Computed values

At the r²SCAN level, orthorhombic Y$_2$TiO$_5$ (Pnma) shows a formation energy from the elements of -3.75 eV atom⁻¹.

At the r²SCAN level, RbNi$_5$As$_3$ (Cmcm) shows a magnetic moment per atom of 0.00 μB/atom.

According to G0W0 from r2SCAN (with r2SCAN's spin-orbit coupling added), AgZn$_2$AlSe$_4$ (I-42m) has a calculated E$_g$^dir (G0W0+SOC) of 2.44 eV and a lowest direct bandgap relative to the fundamental bandgap (one-shot GW with spin-orbit interaction) of 0.00 eV.

At the r²SCAN level, ZrNb$_2$Fe$_9$ (P3m1) shows a formation energy from the elements of -0.05 eV atom⁻¹.

According to r2SCAN+U, the (20-1) face of CaNi(SO$_4$)$_2$ (C2/m) has an E$_{surf}$ of 0.62 J/m2.

According to r²SCAN, the (111) face of Y$_2$GaP (Cmcm) has an E$_{surf}$ of 0.97 J/m2.

According to r2SCAN+rVV10, K2PtCl6-type rubidium hafnium chloride has a bulk modulus of 18 GPa.

At the r2SCAN+rVV10 level, La2SbI2 (R-3m) shows a magnetic moment per atom of 0.00 μB/atom.

At the DD-RSH-CAM with spin-orbit coupling level, ilmenite-type cadmium metastannate shows a calculated E$_g$^dir − E$_g$ (DD-RSH-CAM) of 0.04 eV.

According to RPBE, Ta$_5$W$_3$ (P4/mmm) (remark: −2.00 eV on another face) has a N adsorption energy (RPBE) of -2.47 eV.

According to r²SCAN, Fe2NiPt4Cu (P4mm) has a formation energy from the elements of -0.25 eV atom⁻¹.

At the r²SCAN level, Zr$_5$Sn$_4$ (P6$_3$/mcm) shows a mass per unit volume of 7.69 g/cm3, a decomposition energy ΔE$_d$ (compound minus competing phases) of -38 meV/atom, a cohesive energy of 5.23 eV atom⁻¹ and an electronic density of states at the Fermi level N(E$_F$) of 0.48 per eV per atom.

According to r²SCAN, copper strontium tin selenide (I-4) has an average volume per atom of 27.0 Å³ per atom.

According to r²SCAN, the (311) face of Sc$_5$Co$_2$ (C2/c) (spin-restricted) has a work function of 2.91 eV.

At the r2SCAN+rVV10 level, ScGa$_2$ (Imma) shows a magnetic moment per atom of 0.00 μB/atom.

According to r²SCAN, the (100) surface of Ba8HfTi7O24 (I4mm) has an energy of adsorption of CH$_3$ using the density functional chosen for this attempt of 1.78 eV.

At the r2SCAN+rVV10 level, SrAg2SiS4 (I-42m) shows an average volume per atom of 21.5 Å³ per atom.

At the GGA-PBEsol level, the (210) face of Ti$_6$AlSb (Pm-3) shows a work function of 3.93 eV.

At the r²SCAN level, LaPdSb (P63mc) shows a mass per unit volume of 7.96 g/cm3, a cohesive energy of 4.79 eV atom⁻¹ and an electronic density of states at the Fermi level N(E$_F$) of 0.137 per eV per atom.

According to r2SCAN+rVV10, the V$_{\mathrm{Cd}}^{0}$ defect in Cd$_3$BeSe$_4$ (P-43m) has a vacancy-induced change in total magnetic moment of 0.00 Bohr magnetons.

According to r²SCAN, the (11-20) face of ferroelectric lithium niobate (R3c) has a r2SCAN molecular adsorption energy of CH$_4$ of -0.17 eV.

According to r²SCAN, the (20-1) surface of Pt3Si4 (C2/m) has a work function of 4.92 eV.

At the band alignment in G0W0 (on r2SCAN's bands) level, the (010) face of Li$_5$AlSi$_2$O$_8$ (Pc) shows a G0W0 ionization potential of the most stable surface of 8.53 eV and a G0W0 electron affinity of -0.20 eV.

According to r2SCAN+rVV10, Y2GaSn (Amm2) has a magnetic moment per atom of 0.00 μB/atom.

At the r²SCAN level, GaAl(PO$_4$)$_2$ (P3$_2$21) shows a formation energy from the elements of -2.58 eV atom⁻¹.

At the r2SCAN+rVV10 level, a neutral Se vacancy in InSbSe (C2/m) (Se-rich) shows a formation enthalpy of 1.95 eV.

At the r2SCAN+U level, Na$_2$MnGeO$_4$ (Pc) shows a magnetic moment per atom of 0.00 μB/atom.

According to r²SCAN, La$_{36}$WMo$_5$O$_{72}$ (P-1) has an average volume per atom of 16.0 Å³ per atom.

According to r²SCAN, In$_{12}$IrV$_3$O$_{28}$ (Cm) has a formation energy from the elements of -1.87 eV atom⁻¹.

At the r2SCAN with independent particles and HSE06's gap, where absorption reaches 1 per μm level, Ag$_4$HgGe$_2$S$_7$ (Cc) (gap: HSE06, wavelength: 589, thickness: 500) shows an E(α = 1 μm⁻¹) of 1.72 eV.

At the r²SCAN level, ArEr$_9$Ni$_{18}$Al$_{27}$ (P6/mmm) (spin-restricted) shows a mass per unit volume of 6.53 g/cm3 and an electronic density of states at the Fermi level N(E$_F$) of 0.335 per eV per atom.

According to HSE, K2MgSe2 (Ibam) has a calculated E$_g$ (direct) of 3.66 eV.